According to r²SCAN, a (110)-oriented slab of ZrSnS4 (roughly 8 Å in thickness, a {100} face of the cubic parent, outermost sulfur substituted with tellurium) has a computed Eg (direct) of 0.498 eV.